{"formula": "Li₂NbOF₅", "sg": "Cm", "xc": "r2SCAN+rVV10, averaged at 300 K", "mean hole mass [mₑ]": 6.04}